We ran r²SCAN+D3(BJ) on C8H12P4 [P-1] (at 1.5 GPa) and found that its hole eff. mass (directional harmonic avg.) is 1.191 m_0.
We ran DFT (PBEsol) on Al3 Ga1 P2 Sb2 [No. 8] (biaxially strained by +1% in the (001) plane) (remark: doubtful: the gap is so narrow that the bands may be inverted) and found that its hole eff. mass (directional harmonic avg.) is 0.183 m_0.
We ran r²SCAN+D3(BJ) on C2 O6 P2 Te2 [No. 15] (at 6 gigapascals) and found that its hole eff. mass (directional harmonic avg.) is 0.371 m_0.
We ran r2SCAN meta-GGA on Al1 Ga1 P2 [No. 156] and found that its hole eff. mass (directional harmonic avg.) is 0.350 m_0.
We ran r²SCAN+rVV10 on Ge3 O8 Sn5 [No. 99] (biaxially strained by -0.75% in the (001) plane) (remark: doubtful: the gap is so narrow that the bands may be inverted) and found that its hole eff. mass (directional harmonic avg.) is 2.506 m_0.
When Ga3 N8 Sc5 [No. 21] is calculated with DFT (PBEsol), the hole eff. mass (directional harmonic avg.) is 0.458 m_0 and the ΔE relative to the P2/m configuration is 10.56 meV per atom.
We ran SG4 on Rb2 S4 Sn2 Sr1 [No. 12] (remark: doubtful) and found that its hole eff. mass (directional harmonic avg.) is 0.551 m_0.
We ran DFT-LDA on CuScSe2 [P3m1] and found that its hole eff. mass (directional harmonic avg.) is 0.272 m_0.
When Bi4 La1 O9 Sc1 [No. 8] is calculated with r2SCAN meta-GGA, the hole eff. mass (directional harmonic avg.) is 1.350 m_0.
When Bi1 F1 S1 [No. 156] is calculated with rev-vdW-DF2, the hole eff. mass (directional harmonic avg.) is 0.843 m_0 and the median optical transition energy is 4.279 eV.
We ran r²SCAN+rVV10 on KMgBiI6 [P312] (+1.5% biaxial strain in the (0001) plane) (remark: doubtful) and found that its hole eff. mass (directional harmonic avg.) is 1.882 m_0.
When Al4 As5 In2 P1 [No. 156] is calculated with optB88-vdW, the hole eff. mass (directional harmonic avg.) is 0.218 m_0.
When C3H5N3O8 [No. 36] (biaxially strained by -1% in the (001) plane) is calculated with rVV10 (remark: doubtful), the hole eff. mass (directional harmonic avg.) is 8.081 m_0.
When Ca5 P8 [No. 12] (biaxially strained by -1% in the (001) plane) is calculated with DFT (PBEsol), the hole eff. mass (directional harmonic avg.) is 0.516 m_0, the energy difference ΔE with respect to the unstrained lattice is 1.748 meV per atom and the average in-plane normal stress (+ tensile, − compressive) is -1.230 GPa.
When Ca1 Ga2 S4 [No. 97] is calculated with MS2, the hole eff. mass (directional harmonic avg.) is 0.804 m_0.
We ran r2SCAN meta-GGA on Cs2 H2 Te1 [No. 15] (biaxially strained by +1% in the (010) plane) (remark: doubtful) and found that its hole eff. mass (directional harmonic avg.) is 2.108 m_0.
When Ag1 Cl4 Li3 [No. 160] is calculated with DFT (PBEsol), the hole eff. mass (directional harmonic avg.) is 2.152 m_0, the Hill-averaged shear modulus G_H is 5.88 GPa, the Hill Young's modulus E_H is 16.42 GPa, the elastic tensor component C11 is 33.87 GPa and the elastic tensor component C12 is 20.84 GPa.
We ran rMS-RPBEl on Al3 In1 S1 Te5 [No. 8] (at 1.5 gigapascals) and found that its hole eff. mass (directional harmonic avg.) is 0.492 m_0.
We ran BLYP+D3(BJ) on Al3Ga3S6TeSe2 [Cm] (+1% biaxial strain in the (001) plane) and found that its hole eff. mass (directional harmonic avg.) is 0.827 m_0.
When Be1 Pb3 S4 [No. 121] is calculated with vdW-DF2, the hole eff. mass (directional harmonic avg.) is 0.547 m_0.
We ran PBEsol+D3 on O6 Si2 Sr1 Zn1 [No. 148] and found that its hole eff. mass (directional harmonic avg.) is 1.764 m_0.
We ran DFT-LDA on K1 Nb1 O3 [No. 99] ([110]–[001] shear strain: +1.8%) (remark: doubtful) and found that its hole eff. mass (directional harmonic avg.) is 1.404 m_0.
We ran DFT (PBEsol) on Al1 N4 Sc1 Y2 [No. 25] (remark: doubtful: the gap is so narrow that the bands may be inverted) and found that its hole eff. mass (directional harmonic avg.) is 0.349 m_0.
We ran TASK on Cl4 Sb4 Se3 Te1 [No. 156] (-2.4% biaxial strain parallel to (0001), zero out-of-plane strain) and found that its hole eff. mass (directional harmonic avg.) is 1.187 m_0.